DFT results

Ga_Si near the Si3N4/GaN polar-face interfaces, 2.8 Å into the amorphous Si3N4 from interface 2, the N face, (000-1), of GaN against Si3N4, at a site bonded to 4 N
functional: HSE06
remark: one site in one model; this method missed its lab check
isotropic hyperfine coupling constant A_iso of the 14N nucleus with the most spin density, charge state 0: 25.5 MHz